crystal & case & theory & remark & result \\
\hline
polar orthorhombic (Pca21) Hf0.5Zr0.5O2 with Gd on 12.5% of the cation sites and Ta on 12.5% of the cation sites & stress-free, one quasi-random Hf12Zr12Gd4Ta4O64 cell, uniform polarization reversal through the tetragonal structure & DFT-r2SCAN & not checked against measurements & ferroelectric switching barrier 33.2 meV per formula unit; total energy change on polarization reversal with the dopant configuration frozen -4.9 meV per formula unit; ferroelectric polarization Ps along c, half of the total reversal 2P_s 49.7 μC cm⁻² \\
Ga-doped polar orthorhombic Hf0.5Zr0.5O2 (Pca2₁) with Ga on 6.25% of cation sites and charge-compensating vacancies on 1.56% of O sites & (111) film at +1% biaxial strain, one quasi-random Hf15Zr15Ga2O63 cell, uniform polarization reversal with oxygen crossing the cation planes, through Pbcm & HSE06 on r2SCAN+rVV10 geometries & not checked against measurements & ferroelectric switching barrier 178.4 meV per formula unit \\
Ge-doped, O-deficient polar orthorhombic Pca2_1 ZrO2 with Ge on 6.25% of cation sites and uncompensated vacancies on 3.12% of O sites & stress-free, one quasi-random Zr30Ge2O62 cell, uniform polarization reversal with oxygen crossing the cation planes, through Pbcm & DFT-PBEsol & not checked against measurements & ferroelectric switching barrier 123.3 meV per formula unit; total energy change on polarization reversal with the dopant configuration frozen -2.2 meV per formula unit; ferroelectric polarization Ps along c, half of the total reversal 2P_s 70.5 μC cm⁻² \\
polar orthorhombic (Pca21) ZrO2 with Fe on 18.8% of the cation sites and compensating vacancies on 4.69% of the O sites & stress-free, one quasi-random Zr26Fe6O61 cell, lowest unconstrained path found for polarization reversal in 32 formula units & HSE06 on r2SCAN+rVV10 geometries & not checked against measurements; the path passes a structure below both polar states; the saddle is unconfirmed; its saddle is one of uniform reversal & ferroelectric switching barrier 2.1 meV per formula unit \\
wurtzite GaN alloyed with B at 2.08% of the cation sites & stress-free, one quasi-random Ga47BN48 cell, lowest unconstrained path found for polarization reversal in 48 formula units & r2SCAN+rVV10 & not checked against measurements & ferroelectric switching barrier 120.1 meV per formula unit \\
GaN (wurtzite), Ca content 12.5% and Zr content 12.5% of cation sites & stress-free, one quasi-random Ga36Ca6Zr6N48 cell, lowest unconstrained path found for polarization reversal in 48 formula units & r2SCAN+rVV10 & not checked against measurements & ferroelectric switching barrier 75.5 meV per formula unit \\
polar orthorhombic HfO2 (space group 29) with a cation-site Sn fraction of 6.25% & stress-free, one quasi-random Hf30Sn2O64 cell, lowest unconstrained path found for polarization reversal in 32 formula units & r2SCAN+rVV10 & not checked against measurements & ferroelectric switching barrier 60.8 meV per formula unit \\
wurtzite GaN alloyed with La at 8.33% of the cation sites & (0001) film at +3% biaxial strain, one quasi-random Ga44La4N48 cell, uniform polarization reversal through the layered hexagonal structure & DFT-PBEsol & not checked against measurements & ferroelectric switching barrier 367.5 meV per formula unit; total energy change on polarization reversal with the dopant configuration frozen 1.2 meV per formula unit; ferroelectric polarization Ps along c, half of the total reversal 2P_s 114.7 μC cm⁻² \\